{"compound": "hydroxylated cubic bixbyite In₂O₃(111) with 3.4 bridging OH groups per nm²", "system": "reaction O-H* + O-GaMe2* → (O)2GaMe* + CH4 (later ligand exchange; following O-H* + GaMe3 → O-GaMe2* + CH4; the grafted Ga is bonded to one O and one OH of the surface), in-plane supercell area 1.78 nm²", "method": "ωB97M-V//r2SCAN+rVV10", "remark": "not checked against measurements", "energy of reaction to the separated products, best of the sites examined [eV]": 0.61}
{"compound": "single Mo adatom at a B step (with a triangular microfacet) of fcc Co(111)", "method": "transition-state theory on r2SCAN+rVV10 with RPBE's prefactor", "remark": "this method missed its lab check on barriers; the adatom is metastable, as it's lower once it enters or rearranges the surface; functionals disagree on its spin; the prefactor is assumed, and may be tenfold off; only a scale, as the barrier is under 3 kT", "frequency per pathway of exchange descent at the step edge at 250 °C [s⁻¹]": 1.7e+11, "frequency per pathway of exchange descent at the step edge at 400 °C [s⁻¹]": 3.3e+11}
{"compound": "N vacancy plus O close to the interface between Al₂O₃ and the (0001) face of Al₀.₂₅Ga₀.₇₅N", "system": "Al₂O₃/Al₀.₂₅Ga₀.₇₅N interface 1, gallium-polar (0001) orientation of the Al₀.₂₅Ga₀.₇₅N, 1.5 Å into the Al₀.₂₅Ga₀.₇₅N", "method": "r²SCAN", "remark": "one site in one model; the defect moves or rebonds away from this site; a lower state of another sort isn't counted; not checked against measurements", "energy gain upon attaching an isolated oxygen atom with the electron chemical potential at the VBM of Al₀.₂₅Ga₀.₇₅N [eV]": 5.56}
{"compound": "Y-substituted Hf site at the (011) twin boundary of monoclinic-phase HfO₂", "system": "charge state -1, one solute atom per 1.13 nm²", "method": "DD-PBE0", "remark": "not checked against measurements; no finite-size charge correction; the two grains differ in potential", "lowest segregation energy, referenced to a substitutional site in bulk HfO₂ (negative values favour segregation) [eV]": -0.93}
{"compound": "InGaZnO₄ glass", "system": "reaction Ga-O + NH3 → Ga-NH2 + H-O of one molecule with one Ga-O bond, attack at Ga 5-fold coordinated by O, leaving O linked to 1 Ga and 2 In at 97° and 150° to the reacting bond, one 1.85 Å bond chosen for low product energy", "method": "rev-vdW-DF2 on r2SCAN+rVV10 geometries", "remark": "the same calculation in r2SCAN+rVV10 missed its lab check on reaction energies; a learned potential made the glass; other bonds change too; the search is unsure in glasses with a metal; the attacked bond doesn't fully break; includes a lasting rearrangement of the glass", "energy change on reaction, starting from the free gas and the gas-free glass (negative when favoured) [eV]": 0.18}
{"compound": "Si-N bond breaking by H₂PO₄⁻(aq) in SiCN modeled as a Si(CH₃)₃-NHSiH₃ cluster", "system": "3 additional explicit water molecules, 1 M etchant, direct pathway without adduct formation", "method": "ωB97M-V/C-PCM//B3LYP-D4", "remark": "this method missed its lab check; ωB97M-V's Si-N barriers are far below those from measured etch rates", "effective activation Gibbs energy at 25 °C (maximum rise above the lowest preceding minimum, reactants included) [kJ mol⁻¹]": 115.2, "log10 k (Eyring, per bond, k in s⁻¹, 25 °C, 1 M etchant)": -7.4}
{"compound": "surface reaction CoCl₂(ads) → CoCl(ads) + Cl(ads) on Al/Co-terminated CoAl(110) initially covered with CH₃CH(CH₂)CH₃ at 3.3 per nm²", "system": "slab cell with a surface area of 0.91 nm²", "method": "rev-vdW-DF2", "remark": "this method puts whole depositions too far uphill", "reaction energy with each species adsorbed separately [eV]": -1.04}
{"compound": "SiO₂ on polar 4H-SiC surfaces", "system": "O vacancy (charge 0; 2.5 Å into the amorphous SiO2 from the interface at the C face (000-1) of 4H-SiC; nearest its centre are Si at 1.3 Å, Si at 1.4 Å and O at 2.3 Å) in a stack", "method": "PBEsol on HSE06 geometries", "remark": "atoms' shifts narrowly missed their lab check; one small model of the interface", "defect-induced initial-state Si 2p core-level shift for one atom 1.3 Å from the defect center [eV]": 0.00, "defect-induced initial-state Si 2p core-level shift for one atom 1.4 Å from the defect center [eV]": 0.12, "defect-induced initial-state O 1s core-level shift for one atom 2.3 Å from the defect center [eV]": 0.08, "defect-induced initial-state O 1s core-level shift for one atom 2.4 Å from the defect center [eV]": 0.14, "defect-induced O 1s BE shift without final-state effects (one atom 2.6 Å from the defect center, 3rd highest signed value of the 3 site types there) [eV]": -0.07, "initial-state O 1s core-level shift (CLS) in binding energy due to the defect for a single atom at 2.6 Å from its centre (2nd highest in value of 3 inequivalent sites there) [eV]": 0.02}